{"compound": "CsK2SbO4", "space_group": "I-42m", "system": "at 5 GPa", "method": "PBEsol", "static k value": 8}
{"compound": "GaNbO4", "space_group": "I-4m2, tetragonal", "method": "PBEsol", "static k value": 28}
{"compound": "Li2CaI4", "space_group": "Cmmm, orthorhombic", "method": "r²SCAN+D3(BJ)", "static k value": 15}
{"compound": "CsY2TlSe4", "space_group": "P-6m2, hexagonal", "system": "+1% uniaxial strain along [0001]", "method": "PBEsol", "static k value": 16}